Computed values

r2SCAN predicts that F solute in Al at 650 K has a free energy of segregation to grain boundaries of -0.759 eV, a segregation energy at the deepest site of -0.688 eV and a volume added per dissolved atom of 4.63 Å³.
dielectric-dependent PBE0 gives amorphous Si0.7Er0.3O1.59N0.18 on GaN (remark: a learned potential made the glass; 4f levels left out) a calculated insulator gap of 7.34 eV.